Calculated properties

crystal & space group & theory & G [GPa] & tensile modulus [GPa] \\
\hline
Lu$_{2}$MoFe$_{3}$ & R$\bar{3}$m & PBEsol & 50 & 135 \\